Simulation summary

compound  space group  system  theory  work function Φ [eV]
trigonal Hf1 N3 Y2  P-3m1  (10-10) surface plane, thickness t = 8.6 Å  r²SCAN  3.4